{"formula": "pristine surface of amorphous InGaZnO4", "case": "surface Zn atom (bonded to 3 O, and to S of the adsorbate; 1.5 Å below the adsorbate-free surface's top heavy atom; one of 2 alike) beside reacted H2S (split into SH (on Zn) and H (on O)), coverage 0.86 × 10¹⁴ cm⁻²", "xc": "PBEsol ΔSCF on r2SCAN+rVV10 geometries", "remark": "its lab check passed, but had no case like this; one small patch, and a learned potential made the glass; other products may be lower", "core-level Zn 2p3/2 binding-energy shift (relative to the substrate's own line) [eV]": 0.31}
{"formula": "wurtzite (B4) ZnO with a bare (10-10) surface", "case": "surface Zn atom (bonded to 2 O, and to 2 Cl of the adsorbate; 1.4 Å above the adsorbate-free surface's top heavy atom) beside the adsorbed product of the step HfCl3* → HfCl2* + Cl* (earlier: HfCl4 dissociates at its bond to Cl), coverage 0.75 × 10¹⁴ cm⁻²", "xc": "HSE06 ΔSCF on r2SCAN+rVV10 geometries", "remark": "its lab check passed, but had no case like this; the product may have lower forms", "core-level Zn 2p3/2 binding-energy shift (relative to the substrate's own line) [eV]": 1.44}